DFT (r2SCAN) run on CdTl₈ in I4/mmm finished: density = 11.12 g/cm³, energy above competing phases = 34 meV/atom, cohesive energy = 1.93 eV/atom, states at Fermi level = 0.54 per eV per atom